{"compound": "BiOCl on HfS2", "method": "HSE06 with r2SCAN's spin-orbit shift", "calculated band gap of HfS2 [eV]": 2.01, "calculated band gap of BiOCl [eV]": 3.51}
{"compound": "CaFI on HfNI", "method": "HSE06 with r2SCAN's spin-orbit shift", "calculated band gap of HfNI [eV]": 1.37, "calculated band gap of CaFI [eV]": 5.25}
{"compound": "rhombohedral barium titanate (11-20) on top of tin dioxide (100)", "method": "r2SCAN+rVV10 with HSE06 band edges", "VBO (BaTiO3 − SnO2) [eV]": 0.456, "CBO (BaTiO3 − SnO2) [eV]": 1.27}
{"compound": "niobium iron antimonide (110)/barium stannate (110)", "method": "r2SCAN+rVV10", "interfacial work of separation [J/m2]": 2.44, "shortest nearest-neighbor distance across the interface [Å]": 1.91, "interfacial dipole [eV]": -0.310}
{"compound": "MgPd(110)/gadolinium stannate (110) interface", "method": "r2SCAN+rVV10 with HSE06 band edges", "remark": "this method failed a lab check: a barrier's change between two metals on one substrate; 4f levels left out", "Schottky barrier to the conduction band [eV]": 0.934, "Schottky barrier to the valence band [eV]": 3.62}
{"compound": "Hg0.5625Zn0.3125Cd0.125S0.125Se0.875–Cd0.8125Hg0.1875S heterointerface (substrate: InP(110))", "method": "HSE06+SOC", "CBO (Cd0.8125Hg0.1875S − Hg0.5625Zn0.3125Cd0.125S0.125Se0.875) [eV]": 0.359, "VBO (Hg0.5625Zn0.3125Cd0.125S0.125Se0.875 − Cd0.8125Hg0.1875S) [eV]": 0.720, "calculated band gap of Hg0.5625Zn0.3125Cd0.125S0.125Se0.875 [eV]": 0.645, "calculated band gap of Cd0.8125Hg0.1875S [eV]": 1.72}
{"compound": "Sc4C2S", "space_group": "Cmcm, #63", "method": "r2SCAN meta-GGA", "K_0 [GPa]": 120}
{"compound": "barium disilicate (100)/germanium selenide (100)", "method": "r2SCAN+rVV10", "interfacial work of separation [J/m2]": 0.380, "shortest nearest-neighbor distance across the interface [Å]": 3.10, "interfacial dipole [eV]": -0.936}
{"compound": "NbAu2(10-10)/cubic lanthanum aluminate (110)", "method": "r2SCAN+rVV10", "remark": "this method failed a lab check: work of separation", "interfacial work of separation [J/m2]": 2.13}
{"compound": "Al0.6875Ga0.3125P0.25Sb0.75/GaAs0.5Sb0.5 on InP(001)", "method": "HSE06+SOC", "CBO (GaAs0.5Sb0.5 − Al0.6875Ga0.3125P0.25Sb0.75) [eV]": -0.427, "VBO (Al0.6875Ga0.3125P0.25Sb0.75 − GaAs0.5Sb0.5) [eV]": -0.105, "calculated band gap of Al0.6875Ga0.3125P0.25Sb0.75 [eV]": 1.27, "calculated band gap of GaAs0.5Sb0.5 [eV]": 0.741}
{"compound": "I-42d CuBS2(103) on Pnnm FeP2(001)", "method": "r2SCAN+rVV10 with HSE06 band edges", "VBO (CuBS2 − FeP2) [eV]": -0.455, "CBO (CuBS2 − FeP2) [eV]": 0.667}
{"compound": "Zr3Te(110)/palladium monosilicide (111)", "method": "r2SCAN+rVV10", "interfacial work of separation [J/m2]": 4.36, "shortest nearest-neighbor distance across the interface [Å]": 2.60, "Φ(Zr3Te) − Φ(PdSi) [eV]": -1.27}
{"compound": "I4/mmm In(101) on P-6m2 WN(10-12), fit 4", "method": "r2SCAN+rVV10", "shortest nearest-neighbor distance across the interface [Å]": 2.81, "Φ(In) − Φ(WN) [eV]": -0.396}
{"compound": "Ga0.8125Al0.1875N–Ga0.9375In0.0625N heterointerface (substrate: GaN(0001))", "method": "HSE06+SOC", "remark": "this method failed a lab check: barrier for holes", "VBO (Ga0.8125Al0.1875N − Ga0.9375In0.0625N) [eV]": -0.224}
{"compound": "ZnGaPS", "space_group": "R3m", "system": "(11-20) surface", "method": "r2SCAN+rVV10", "surface energy per unit area [J/m2]": 0.87}
{"compound": "CuBS2(101)/magnesium sulfide (100)", "method": "r2SCAN+rVV10", "interfacial work of separation [J/m2]": 0.616, "shortest nearest-neighbor distance across the interface [Å]": 2.27, "interfacial dipole [eV]": 0.941}